First-principles data

## Cu2GaAlS4 (I-4), holes
r²SCAN with spin–orbit coupling results
highest power factor over relaxation time (300 K): 14 ×10¹⁰ W/(m K² s)
highest power factor over relaxation time (600 K): 39 ×10¹⁰ W/(m K² s)
highest power factor over relaxation time (900 K): 55 ×10¹⁰ W/(m K² s)

## RbSc5Te8 (C2/m), holes
r²SCAN with spin–orbit coupling results
remark: The undoped crystal's own electrons and holes change the coefficient by 10 μV/K or more up to 10¹⁹ per cm³ at 600 K and up to 10¹⁹ at 900 K, and the second set's often at heavier doping and lower temperature too. Those values hang on the gap, and on giving electrons and holes the same relaxation time. r2SCAN usually makes a gap too narrow. HSE06 gives these bands a gap of 0.71 eV
highest power factor over relaxation time (300 K): 4.0 ×10¹⁰ W/(m K² s)
highest power factor over relaxation time (600 K): 11 ×10¹⁰ W/(m K² s)
highest power factor over relaxation time (900 K): 18 ×10¹⁰ W/(m K² s)